Computed values

* (0001)-oriented hexagonal close-packed La surface, 6.0 Å film: rev-vdW-DF2 work function Φ 3.4 eV; vs measured: La (A3 (hexagonal), P63/mmc): work function = 3.3 eV (thermionic emission)
* Nb2O5 (space group P21/m): PBE+D3(BJ) avg. interlayer spacing 7.087 Å